Simulation summary

1. self-standing CeO2(111) film of 5 cationic layers derived from the bulk Fm-3m fluorite structure, with 3 adsorbed HF per face in a 51 Å² surface unit cell: one-shot HSE06 on r2SCAN+rVV10 orbitals and geometries (remark: not checked against measurements; sensitive to the arrangement of H; the k-mesh can miss a band edge) ionization energy averaged over both surfaces 8.50 eV
2. slab model of the antipolar orthorhombic Pbca Hf0.5Zr0.5O2 (100) surface (free-standing, 6 cation layers), Miller indices referred to a 10.0 × 5.2 × 5.1 Å cell, alternating Hf and Zr planes, 1 O each replaced by 2 Cl per surface per 27 Å² cell: HSE06 on r2SCAN+rVV10 geometries (remark: not checked against measurements; the k-mesh can miss a band edge) ionization energy averaged over both surfaces 8.39 eV, mean electron affinity of the two faces 4.04 eV, theoretical electronic band gap (counting any surface states) 4.34 eV
3. free-standing (-111) slab of monoclinic (P21/c) ZrO2 with 6 cation layers, bare, 1 Al_Zr + 1 F_O per 44 Å² cell, dopants in the second cation layer: r2SCAN+rVV10 (remark: not checked against measurements; the k-mesh can miss a band edge) depth of the valence band maximum below the vacuum level of the face near the dopants 6.89 eV, ionization energy (IE) on the side opposite the dopants 6.84 eV, electron affinity (EA) at the face closest to the dopants 2.98 eV, surface electron affinity on the side of the slab furthest from the dopant atoms 2.93 eV, theoretical electronic band gap (counting any surface states) 3.91 eV
4. free-standing rutile (P42/mnm) TiO2(110) slab with 6 cation layers, 2×1 cell, bare, 2 Al on Ti sites and 1 O vacancy per 38 Å² cell, dopants in the middle layers: r2SCAN+rVV10 (remark: not checked against measurements; the k-mesh can miss a band edge) E_vac − E_VBM at the surface with the higher E_vac 7.69 eV, ionization potential (IP) at the face with the lower vacuum level 7.35 eV, electron affinity (EA) at the higher-vacuum-level face 5.72 eV, EA (lower-vacuum-level face) 5.37 eV, theoretical electronic band gap (counting any surface states) 1.98 eV
5. a free-standing (111) film of 6 cation layers cut from polar orthorhombic (Pca21) Hf0.5Zr0.5O2, polar axis c, Hf and Zr in alternate planes, with 1 × (OH⁻ added on the positive face and H⁺ added on the negative face), doped with 2 Y for Hf and 1 O vacancy per 45 Å² cell, dopants in the outermost cation layer at the polarization's positive face: one-shot HSE06 on r2SCAN+rVV10 orbitals and geometries (remark: not checked against measurements; includes a lasting rearrangement of the host; sensitive to the arrangement of H; the k-mesh can miss a band edge) ionization energy (IE) of the surface toward which the polarization points 6.76 eV, IP on the negative side of the polarization 7.03 eV, EA of the positively polarized surface 1.13 eV, electron affinity (EA) on the face with negative polarisation charge 1.41 eV, theoretical electronic band gap (counting any surface states) 5.62 eV
6. free-standing (-111) slab of monoclinic (P21/c) Hf0.5Zr0.5O2 with 6 cation layers, Hf and Zr in alternate planes, bare, doped with 2 In for Hf and 1 O vacancy per 44 Å² cell, dopants in the middle layers: one-shot HSE06 on r2SCAN+rVV10 orbitals and geometries (remark: not checked against measurements; the k-mesh can miss a band edge) E_vac − E_VBM at the surface with the higher E_vac 7.62 eV, ionization potential (IP) at the face with the lower vacuum level 7.50 eV, electron affinity (EA) at the higher-vacuum-level face 3.22 eV, EA (lower-vacuum-level face) 3.11 eV, theoretical electronic band gap (counting any surface states) 4.39 eV
7. Pca2_1 HfO2 (100) slab in vacuum (6 cation layers), polar along c, 1×2 lateral cell, bare faces, 1 Y for Hf with 1 H at interstitial sites per 51 Å², at the outermost cation layer: r2SCAN+rVV10 (remark: not checked against measurements; the doped film is only metastable; the k-mesh can miss a band edge) depth of the valence band maximum below the vacuum level of the face near the dopants 6.34 eV, ionization energy (IE) on the side opposite the dopants 7.67 eV, electron affinity (EA) at the face closest to the dopants 2.04 eV, surface electron affinity on the side of the slab furthest from the dopant atoms 3.38 eV, theoretical electronic band gap (counting any surface states) 4.30 eV
8. Pca2_1 Hf0.5Zr0.5O2 (001) slab in vacuum (6 cation layers), polar axis c, Hf and Zr in alternate planes, 1×2 cell, with 2 × (OH⁻ added on the positive face and H⁺ added on the negative face), doped with 1 La for Hf and 1 F for O per 53 Å² cell, dopants in the outermost cation layer at the polarization's positive face: one-shot HSE06 on r2SCAN+rVV10 orbitals and geometries (remark: not checked against measurements; sensitive to the arrangement of H; the k-mesh can miss a band edge) ionization energy (IE) of the surface toward which the polarization points 7.57 eV, IP on the negative side of the polarization 6.49 eV, EA of the positively polarized surface 2.39 eV, electron affinity (EA) on the face with negative polarisation charge 1.31 eV, theoretical electronic band gap (counting any surface states) 5.18 eV
9. a free-standing (001) film of 6 cation layers cut from polar orthorhombic (Pca21) ZrO2, polar axis c, 1×2 cell, with 2 × (OH⁻ added on the positive face and H⁺ added on the negative face), doped with 2 Nd for Zr and 1 O vacancy per 53 Å² cell, dopants in the outermost cation layer at the polarization's negative face: one-shot HSE06 on r2SCAN+rVV10 orbitals and geometries (remark: not checked against measurements; sensitive to the arrangement of H; the k-mesh can miss a band edge; 4f levels left out) ionization energy (IE) of the surface toward which the polarization points 7.46 eV, IP on the negative side of the polarization 6.72 eV, EA of the positively polarized surface 2.21 eV, electron affinity (EA) on the face with negative polarisation charge 1.47 eV, theoretical electronic band gap (counting any surface states) 5.25 eV
10. free-standing (001) slab of monoclinic (P21/c) HfO2 with 6 cation layers, 2×1 cell, bare, 2 Lu on Hf sites and 1 O vacancy per 53 Å² cell, dopants in the middle layers: r2SCAN+rVV10 (remark: not checked against measurements; the k-mesh can miss a band edge; 4f levels left out) E_vac − E_VBM at the surface with the higher E_vac 7.41 eV, ionization potential (IP) at the face with the lower vacuum level 7.22 eV, electron affinity (EA) at the higher-vacuum-level face 3.77 eV, EA (lower-vacuum-level face) 3.58 eV, theoretical electronic band gap (counting any surface states) 3.64 eV
11. unsupported thin film of zincblende ZnO (F-43m) cut parallel to (110), 10 cation layers thick, 3 HF adsorbed per side per 58 Å², (2×2) surface unit cell, indices of the 4.5 × 4.5 × 4.5 Å bulk cell: r2SCAN+rVV10 (remark: the same calculation in HSE06 missed its lab check; sensitive to the arrangement of H; the k-mesh can miss a band edge) ionization energy from the bulk VBM averaged over both surfaces 6.48 eV
12. free-standing (0001) film of 6 cation layers cut from hexagonal (P-3m1) La2O3, indices w.r.t. 3.9×3.9×6.1 Å cell, 2×2 in-plane repeat, clean: r2SCAN+rVV10 (remark: the same calculation in HSE06 missed its lab check; the k-mesh can miss a band edge) ionization energy from the bulk VBM averaged over both surfaces 5.68 eV
13. slab model of the antipolar orthorhombic Pbca HfO2 (001) surface (free-standing, 6 cation layers), indexed on a 10.0 × 5.2 × 5.0 Å cell, bare, doped with 2 N for O and 1 O vacancy per 52 Å² cell, dopants in the second cation layer: r2SCAN+rVV10 (remark: not checked against measurements; includes a move of the O vacancy to the surface; the k-mesh can miss a band edge) depth of the valence band maximum below the vacuum level of the face near the dopants 6.96 eV, ionization energy (IE) on the side opposite the dopants 7.09 eV, electron affinity (EA) at the face closest to the dopants 3.17 eV, surface electron affinity on the side of the slab furthest from the dopant atoms 3.29 eV, theoretical electronic band gap (counting any surface states) 3.79 eV
14. a free-standing (101) film of 5 cation layers cut from non-polar orthorhombic (Pbcn) ZrO2, indexed on a 5.0 × 5.6 × 5.2 Å cell, bare: HSE06 on r2SCAN+rVV10 geometries (remark: not checked against measurements; the Pbcn crystal isn't quite a minimum; it may have no barrier to the lower form; only metastable; the k-mesh can miss a band edge) E_vac − E_VBM at the surface with the higher E_vac 6.88 eV, electron affinity (EA) at the higher-vacuum-level face 2.26 eV
15. Pca2_1 Hf0.5Zr0.5O2 (001) slab in vacuum (6 cation layers), polar c axis, alternate Hf and Zr layers, 1 × 2 in-plane cell, OH⁻/H⁺ passivation (2 of each, OH⁻ on the positive face, H⁺ on the negative face), 1 Zn-for-Hf substitution and 1 O vacancy per 53 Å² cell, dopants in the outermost cation plane at the negative face: one-shot HSE06 on r2SCAN+rVV10 orbitals and geometries (remark: not checked against measurements; includes a lasting rearrangement of the host; sensitive to the arrangement of H; the k-mesh can miss a band edge) ionization energy (IE) of the surface toward which the polarization points 7.48 eV, IP on the negative side of the polarization 7.41 eV, EA of the positively polarized surface 2.20 eV, electron affinity (EA) on the face with negative polarisation charge 2.13 eV, theoretical electronic band gap (counting any surface states) 5.28 eV
16. Pca2_1 HfO2 (100) slab in vacuum (6 cation layers), c-polar, 1×2 surface cell (51 Å²), clean faces, 1 Mg_Hf + 1 V_O, in the middle of the film: r2SCAN+rVV10 (remark: not checked against measurements; the doped film is only metastable; the k-mesh can miss a band edge) E_vac − E_VBM at the surface with the higher E_vac 7.67 eV, ionization potential (IP) at the face with the lower vacuum level 7.44 eV, electron affinity (EA) at the higher-vacuum-level face 3.64 eV, EA (lower-vacuum-level face) 3.41 eV, theoretical electronic band gap (counting any surface states) 4.03 eV